short-circuited TaC(111)/wz-Zn0.67Mg0.33O(0001)/TaC(111) heterostructure with each electrode terminated by its Ta plane, 8 cation planes thick, ordered alloy with zigzag chains of the rarer cation, rock-salt TaC strained to fit the film, single domain, at the interface that the polarization points away from | r²SCAN+rVV10 (remark: not checked against measurements; an interface reacted) | areal density of contacts from the film's O to the electrode's Ta: 18.4 per nm² | shortest length of contacts from the film's O to the electrode's Ta: 2.05 Å | mean length of contacts from the film's O to the electrode's Ta: 2.06 Å | areal density of contacts from the film's Zn to the electrode's Ta: 22.0 per nm² | shortest length of contacts from the film's Zn to the electrode's Ta: 2.88 Å | mean length of contacts from the film's Zn to the electrode's Ta: 3.05 Å
a shorted capacitor of tetragonal (P42/nmc) HfO2 (100) between Ta-ended TaN(111) electrodes, 8 cation planes thick, clamped to the polar phase's lattice, pseudocubic indices, fourfold axis in the plane along the polar phase's long axis, rock-salt TaN strained to fit the film, abrupt single-domain model, at the wider of its two interfaces | r²SCAN+rVV10 (remark: not checked against measurements; an electrode reconstructed; the film reconstructed here) | areal density of contacts from the film's O to the electrode's Ta: 22.9 per nm² | shortest length of contacts from the film's O to the electrode's Ta: 2.09 Å | mean length of contacts from the film's O to the electrode's Ta: 2.21 Å | areal density of contacts from the film's Hf to the electrode's Ta: 30.6 per nm² | shortest length of contacts from the film's Hf to the electrode's Ta: 2.86 Å | mean length of contacts from the film's Hf to the electrode's Ta: 3.43 Å